DFT results

Task: estimate the HSE06 result for an As atom occupying a Ge lattice site in GeSc2Se4 (Fd-3m, #227) (remark: further charges may be stable).
Answer: transition level above valence band (+1/-1) 0.37 eV and transition level below conduction band (+1/-1) 0.87 eV